| formula | space group | theory | VBM depth below vacuum [eV] |
|---|---|---|---|
| LaMgO₆SrTa (100) | P2₁, #4 | r2SCAN meta-GGA | 6.43 |